DFT-r2SCAN run on SrLaCu₂Si₂(011̄2) surface in P3̄m1, terminated by Cu over Si finished: isotropic part of the surface stress tensor (positive for tension) = 0.4 N/m